DFT results

Crystal; Symmetry; Case; Functional; Result; lab value
LiRhNiIn; F-43m, No. 216; -; r²SCAN; "density of states within about 0.2 eV of the Fermi level 0.387 states/eV per atom; mean Fermi velocity 5.498 10⁵ m/s"; -
PdNiCuSi; I-4m2, No. 119; cell parameters taken from PdNiCuGa; r²SCAN; "density of states within about 0.2 eV of the Fermi level 0.516 states/eV per atom; mean Fermi velocity 5.563 10⁵ m/s; largest spin moment on one atom 0.000 μB; Drude plasma energy (mean over directions) 6.785 eV; Drude plasma energy (in the basal plane) 5.989 eV; Drude plasma energy (along c) 8.147 eV"; -
MnAu4; I4/m; -; LDA; "density of states within about 0.2 eV of the Fermi level 0.329 states/eV per atom; spin polarisation near the Fermi level -6.45 %; largest spin moment on one atom 3.923 μB"; ordered moment = 4.15 μB (for Mn)
Pt2CuAl4; P4/mmm; -; PBEsol; "density of states within about 0.2 eV of the Fermi level 0.295 states/eV per atom; shear modulus (Hill average) 51.80 GPa; Young's modulus (Hill average) 139.9 GPa; elastic constant C11 249.5 GPa; elastic constant C12 75.20 GPa; elastic constant C13 140.1 GPa"; -
Co2ZnGe2; P-3m1; on the lattice of Co2SiGe2; r²SCAN; density of states within about 0.2 eV of the Fermi level 0.531 states/eV per atom; -
Sc3As2; R-3m, No. 166; -; LDA (VWN); density of states within about 0.2 eV of the Fermi level 0.886 states/eV per atom; -
ZrRhNiCu; Pmmm, No. 47; -; PBEsol; "density of states within about 0.2 eV of the Fermi level 0.313 states/eV per atom; mean Fermi velocity 2.909 10⁵ m/s; shear modulus (Hill average) 84.00 GPa; Young's modulus (Hill average) 219.9 GPa; Poisson's ratio (Hill average) 0.309; longitudinal speed of sound in a polycrystal 5.643 km/s"; -
HfTa2W3; Cmm2, No. 35; -; HISS+SOC; density of states within about 0.2 eV of the Fermi level 0.672 states/eV per atom; -
Hf2RhZn; Fm-3m, No. 225; -; LAK; "density of states within about 0.2 eV of the Fermi level 0.776 states/eV per atom; mean Fermi velocity 4.156 10⁵ m/s"; -
TaPd2; Immm; -2.25% biaxial strain in the (100) plane; HSE06; "density of states within about 0.2 eV of the Fermi level 0.439 states/eV per atom; mean Fermi velocity 5.162 10⁵ m/s; energy relative to the unstrained cell 8.447 meV/atom; mean in-plane stress, positive in tension -2.643 GPa"; -
BaZn2GeSn; I4mm, No. 107; -; r²SCAN; "density of states within about 0.2 eV of the Fermi level 0.211 states/eV per atom; Drude plasma energy (mean over directions) 3.389 eV; Drude plasma energy (in the basal plane) 3.724 eV; Drude plasma energy (along c) 2.592 eV; resistivity times mean free path, ρλ (mean over directions) 35.28 10⁻¹⁶ Ω m²; resistivity times mean free path, ρλ (in the basal plane) 30.19 10⁻¹⁶ Ω m²"; -
BaLaCuO4; I4mm, No. 107; (001) plane strained biaxially by +3%, remaining dimensions unchanged; LAK; density of states within about 0.2 eV of the Fermi level 0.257 states/eV per atom; -
Ta2Nb7; C2/m, No. 12; +2% isotropic strain within the (100) plane; vdW-DF3-opt2; density of states within about 0.2 eV of the Fermi level 1.456 states/eV per atom; -
CuGe2P3; Imm2, No. 44; -; r²SCAN; "density of states within about 0.2 eV of the Fermi level 0.045 states/eV per atom; shear modulus (Hill average) 57.95 GPa; Young's modulus (Hill average) 143.4 GPa; Poisson's ratio (Hill average) 0.237; longitudinal speed of sound in a polycrystal 6.202 km/s; transverse speed of sound in a polycrystal 3.641 km/s"; -
CaZnGe2; R-3m, No. 166; -; PBEsol; "density of states within about 0.2 eV of the Fermi level 0.483 states/eV per atom; Drude plasma energy (mean over directions) 5.473 eV; Drude plasma energy (in the basal plane) 6.223 eV; Drude plasma energy (along c) 3.524 eV; resistivity times mean free path, ρλ (mean over directions) 12.37 10⁻¹⁶ Ω m²; resistivity times mean free path, ρλ (in the basal plane) 9.799 10⁻¹⁶ Ω m²"; -
B19 WIr; -; +1.6% isotropic strain within the (001) plane; LDA; "density of states within about 0.2 eV of the Fermi level 0.600 states/eV per atom; mean Fermi velocity 5.978 10⁵ m/s; energy relative to the unstrained cell 16.83 meV/atom; mean in-plane stress, positive in tension 11.62 GPa"; -